First-principles data

Within r2SCAN meta-GGA, interstitial N (N_i) diffusion in tungsten(IV) sulfide (bulk 2H, singly negative) (remark: this method missed its lab check) is found to have an energy barrier for diffusion within the (0 0 1) plane of 2.62 eV.